r2SCAN run on TmZn3 (Pnma) finished: cell volume per atom = 17.4 A^3/atom
PBEsol with the coupling to phonons run on Ti2H5 (R-3m) finished: Sommerfeld coefficient = 8.66 mJ/(mol K²)
Boltzmann equation in PET-MAD, on a structure that the potential relaxed and DFT didn't run on AgNaO3Sn (C2/m), temperature: 300 finished: relative weight of the Wigner coherence term in κ_lat at 300 K (BTE with an ML interatomic potential) = 16 %, proportion of heat-carrying phonon scattering due to 4-phonon interactions at 300 K (Peierls-Boltzmann equation, machine-learning force field) = 14 %, MFP below which phonons contribute 50% of κ_lat at 300 K (ML potential, BTE) = 6.9 nm
PBEsol run on InRh2Sc (P4/mmm) finished: resistivity ρ at 300 K = 16.4 μΩ·cm
r²SCAN+rVV10 run on BaCaHN (P63mc) finished: net magnetization = 0.00 μB per atom
r2SCAN run on NiPtZn2 (P4/mmm) finished: net magnetization = 0.00 μB per atom
HSE06 run on corundum-type Mg4O9Ta2 finished: calculated band gap = 5.97 eV
RPBE run on IrLaP (I41md), compare: structure finished: V0 (RPBE) = 21.15 A^3/atom, ΔEf (RPBE) = -1.166 eV per atom